DFT results

| Crystal | Space group | Functional | Result |
|---|---|---|---|
| hexagonal Rb2MnF6 | - | HSE06 | size of the largest magnetic moment inside any manganese atomic sphere 2.54 μ_B |
| KNaMnO2 | Cccm | r2SCAN+U | elastic tensor component C44 34.9 GPa; elastic tensor component C55 28.4 GPa; elastic tensor component C66 30.0 GPa |
| HfRuGe | P-62m | r²SCAN | E_f -0.79 eV atom⁻¹ |
| MgNb2O6 | P2_1/c | r²SCAN | K/μ 1.75; longitudinal wave velocity 6.56 km/s; shear sound velocity 3.74 km/s; average elastic wave velocity vm 4.16 km/s; Debye temp. 541 K; minimum lattice thermal conductivity 1.5 W/(m·K) |